First-principles data

We ran r²SCAN+rVV10 on monoclinic (P21/c) Hf0.5Zr0.5O2 with Ca on 3.12% of the cation sites and compensating vacancies on 1.56% of the O sites (clamped to the polar phase's (001) plane at +1% biaxial strain, in its own lowest orientation, one quasi-random Zr16Hf15CaO63 cell) and found that its mean Z* of Ca is 2.53 e, its mean Z* of Hf is 5.15 e, its mean Z* of Zr is 5.22 e and its mean Z* of O is -2.59 e.